When CrMg₂N₃ in C2/c, #15 is calculated with HSE06, the theoretical band gap is 1.24 eV.

When N₅Nb₂V₃ in P6̄m2, #187 is calculated with PBEsol, the theoretical band gap is 0.00 eV.